Computed values

- bare (100) face of TiN, surface Ti atom (bonded to 5 N, and to Br of the adsorbate; 0.1 Å below the adsorbate-free surface's top heavy atom; one of 3 alike) beside reacted SiBr4 (split into Br3Si (on Ti) and Br (on Ti)), coverage 0.86 per nm²: PBEsol ΔSCF on r2SCAN+rVV10 geometries (remark: its lab check passed, but had no case like this; its calibration, in a metal, may not carry over; other products may be lower) Ti 2p3/2 BE (vs. E_F, one-point calibration to experiment) 454.94 eV
- hydroxylated anatase TiO₂(001) surface (4.7 terminal OH/nm²), surface Ti atom (bonded to 5 O, and to O of the adsorbate; 1.3 Å below the adsorbate-free surface's top heavy atom) beside the adsorbed product of the step O-TiI3* + H2O → O-TiI2(OH)* + HI (earlier: TiI4 binds at O-H and loses I as HI), coverage 0.78 per nm²: PBEsol ΔSCF on r2SCAN+rVV10 geometries (remark: its lab check passed, but had no case like this; the real surface's full reconstruction is left out; its calibration, in a metal, may not carry over; the product may have lower forms; less sure, as electrons probably drifted into a level that the hole pulls down; less sure for a transition metal in a compound) Ti 2p3/2 binding energy (referenced to the vacuum level of the adsorbate-free surface, calibrated to one measured line) 462.86 eV
- clean (001)-oriented C54 TiSi₂ surface, surface Ti atom (bonded to 8 Si, and to I of the adsorbate; level with the adsorbate-free surface's top heavy atom; one of 2 alike) beside intact adsorbed TiI4, coverage 0.64 per nm²: RPBE ΔSCF on r2SCAN+rVV10 geometries (remark: its lab check passed, but had no case like this; the thin slab distorts; the surface is metastable, as it has a lower form; partly dissociated, with a bond stretched by over 18%; its calibration, in a metal, may not carry over) Ti 2p3/2 BE (vs. E_F, one-point calibration to experiment) 453.97 eV